* monoclinic iron sesquioxide (Fe2O3) [C2, monoclinic]: r2SCAN+U μ_0M_s 0.26 T, energy gain of the FM state over the most stable alternative spin configuration -250.4 meV per magnetic atom [experimental value: Fe2O3 (γ (maghemite)): saturation magnetisation 0.503 T (bulk)]
* orthorhombic nickel manganite (NiMn2O4) [Fdd2, orthorhombic]: r2SCAN+U magnetic moment 0.00 μB/atom [experimental value: NiMn2O4 (phase not stated): saturation moment per atom 0.25 μB (4.2 K, cation distribution parameter y = 0.93)]
* rhombohedral CsIrSe2 [R-3m, rhombohedral]: DFT (r2SCAN) magnetic moment 0.00 μB/atom
* hexagonal V2W2GeC3 [P-6m2, hexagonal]: DFT (r2SCAN) (remark: the magnetic order is undecided) maximum local magnetic moment 0.46 Bohr magnetons, μ_0M_s 0.00 T, abs(P(EF)) 0.0 %, energy gain of the FM state over the most stable alternative spin configuration -2 meV per magnetic atom
* Rb2IrO4 [I4/mmm]: DFT (r2SCAN) volume per atom 15.7 Å^3/atom
* orthorhombic Nb5AuBeGa [Fmmm, orthorhombic]: DFT (r2SCAN) volume per atom 16.5 Å^3/atom
* Cs2VAs2 [Ibam]: r2SCAN+rVV10 formation energy from the elements -0.67 eV per atom
* trigonal beryllium carbonate (BeCO3) [P3_121, trigonal]: DFT-PBE magnetic moment 0.00 μB/atom